First-principles data

r2SCAN+rVV10 predicts that tricarbonyl(trimethylenemethane)ruthenium adsorbed on a full inhibitor layer of benzotriazole (bound by benzotriazole + OH* → C6H4N3* + H2O; 2.1 per nm²), less one molecule per cell, on amorphous SiO2 with 4.1 OH per 100 Å² of surface (in-plane cell area 1.45 nm²) (remark: not checked against measurements; one patch of a glass that a learned potential made; the reference layer relaxed to a lower form; the slab has a lower form) has a molecular adsorption energy (negative if bound) of -0.73 eV.